First-principles data

trigonal ZrSe2 (0001) on rhombohedral Bi2Te2Se (0001); r2SCAN+rVV10; work of separation per unit area: 0.251 J m-2; minimum distance across the interface d_min: 3.59 Å; interfacial dipole: 0.220 eV
a-HfO2 covered by MgSi; r2SCAN with HSE06 band edges (remark: a learned potential made the glass; doubtful); Schottky barrier height for holes: 4.43 eV
tetragonal CoPt (100) on cubic AlP (110); r2SCAN+rVV10; minimum distance across the interface d_min: 2.27 Å; interfacial dipole: -0.280 eV
MoTeSe/W0.75Mo0.25S2 heterobilayer; r2SCAN+rVV10; interlayer adhesion energy: 17.6 meV/Å^2; interlayer distance: 3.47 Å; interfacial dipole: 0.0177 eV
Cmcm SrSn(010) on I41/amd ScPO4(110); r2SCAN+rVV10 with HSE06 band edges (remark: this method failed a lab check: a barrier's change between two metals on one substrate); Schottky barrier height for electrons: 0.846 eV; Schottky barrier height for holes: 5.86 eV
orthorhombic KCuO2 (110) grown on cubic Si (110); r2SCAN+rVV10 with HSE06 band edges; barrier height for holes going from KCuO2 to Si: -1.94 eV; barrier height for electrons going from Si to KCuO2: -0.112 eV
Fm-3m Pt(110) on R-3c AlF3(10-14), fit 2; r2SCAN+rVV10 with HSE06 band edges (remark: this method failed a lab check: a barrier's change between two metals on one substrate); Schottky barrier height for electrons: 4.62 eV; Schottky barrier height for holes: 6.13 eV
BiMgNi2O6 (bismuth magnesium nickel oxide) (space group R3); r2SCAN+rVV10; density ρ: 7.05 g/cm^3; E_compound − E_competing phases: 54 meV atom⁻¹; crystal binding energy relative to isolated atoms: 4.60 eV/atom; density of states at the Fermi level: 0.18 per eV per atom
orthorhombic Pd3S (110) on cubic TaN (100); r2SCAN+rVV10; work of separation per unit area: 2.52 J m-2; minimum distance across the interface d_min: 2.35 Å; contact potential across the interface: 1.90 eV
orthorhombic SrSnO3 (010) on cubic NaBr (100); r2SCAN+rVV10; work of separation per unit area: 1.18 J m-2; minimum distance across the interface d_min: 2.39 Å; interfacial dipole: -0.565 eV
Fm-3m Al(100) on Im-3m V(100); r2SCAN+rVV10; work of separation per unit area: 3.84 J m-2; minimum distance across the interface d_min: 2.54 Å; contact potential across the interface: 0.555 eV
cubic YPd3 (100) on tetragonal ZnSiAs2 (110), coincidence cell 2; r2SCAN+rVV10 (remark: this method failed a lab check: work of separation); work of separation per unit area: 2.42 J m-2
a-Al2O3 covered by Bi3Hf; r2SCAN with HSE06 band edges (remark: a learned potential made the glass; doubtful); Schottky barrier height for holes: 4.28 eV
La2ZrO5 (lanthanum zirconium oxide) (space group Pnma); r²SCAN; adhesion work on the Pd(001) surface (r2SCAN meta-GGA): 0.85 J m-2
monoclinic Y2SiO5 (10-1) grown on olivine-type Ca2GeO4 (101); r2SCAN+rVV10 with HSE06 band edges; barrier height for holes going from Y2SiO5 to Ca2GeO4: 0.449 eV; barrier height for electrons going from Ca2GeO4 to Y2SiO5: 1.56 eV
Os(0001) on Hf-ended SrHfO3(101) (orthorhombic perovskite structure); r2SCAN+rVV10 (remark: this method failed a lab check: a work of adhesion's change between two substrates); interface separation energy: 1.56 J m-2; W_adh (upper limit 2 × metal surface energy): 1.56 J m-2; angle of contact: 125 degrees
In(101) on YAlO3(100) (orthorhombic perovskite structure); r2SCAN+rVV10 with HSE06 band edges; Schottky barrier height for electrons: 2.82 eV
body-centered tetragonal In (101) on tetragonal Ta2Si (112), coincidence cell 2; r2SCAN+rVV10; work of separation per unit area: 2.60 J m-2; minimum distance across the interface d_min: 2.78 Å; contact potential across the interface: 0.152 eV
cubic Cu3TaSe4 (110) grown on cubic GaAs (110); r2SCAN+rVV10 with HSE06 band edges; barrier height for holes going from Cu3TaSe4 to GaAs: -0.338 eV; barrier height for electrons going from GaAs to Cu3TaSe4: 0.751 eV
Be on amorphous Al2O3; r²SCAN (remark: a learned potential made the glass; this method failed a lab check: effective work function on HfO₂); EWF: 3.63 eV
Sb(0001) on HfSiO4(101) (zircon structure); r2SCAN+rVV10 with HSE06 band edges; Schottky barrier height for electrons: 4.40 eV
film of bcc Nb (100) on hexagonal GaN (10-10); r2SCAN+rVV10 with HSE06 band edges (remark: this method failed a lab check: a barrier's change between two metals on one substrate); Schottky barrier height for electrons: 0.630 eV; Schottky barrier height for holes: 2.57 eV [lab value: Nb on GaN: Schottky barrier for electrons = 0.63 eV (n-type, ideality factor 1.5)]
tetragonal TaO2 (100) on cubic BAs (110); r2SCAN+rVV10; minimum distance across the interface d_min: 1.40 Å; interfacial dipole: 0.440 eV
hexagonal MoTe2 (0001) grown on ε-ZnO2H2 (010); r2SCAN+rVV10 with HSE06 band edges; barrier height for holes going from MoTe2 to ZnO2H2: 2.20 eV; barrier height for electrons going from ZnO2H2 to MoTe2: -1.51 eV